Calculated properties

| compound | system | theory | remark | result |
|---|---|---|---|---|
| a free-standing (100) film of 4 cation layers cut from polar orthorhombic (Pca21) HfO2 | polar axis c, with 2 H2O taken up on each face per 25 Å² cell | r2SCAN+rVV10 | the same calculation in HSE06 missed its lab check; sensitive to the arrangement of H; the k-mesh can miss a band edge | ionisation energy I from bulk Ev (mean of top and bottom faces) 5.87 eV |
| unsupported (210) nanosheet comprising 8 cationic layers of antipolar Pbca-Hf0.5Zr0.5O2 | indexed with a = 10.0 Å, b = 5.2 Å, c = 5.1 Å, alternating Hf/Zr layers, no adsorbates | one-shot HSE06 on r2SCAN+rVV10 orbitals and geometries | this method missed its lab check; the k-mesh can miss a band edge | ionization energy (IE) from the bulk VBM to the higher of the two faces' vacuum levels 7.12 eV; bulk-referenced ionization potential on the side with the lower vacuum level 7.02 eV |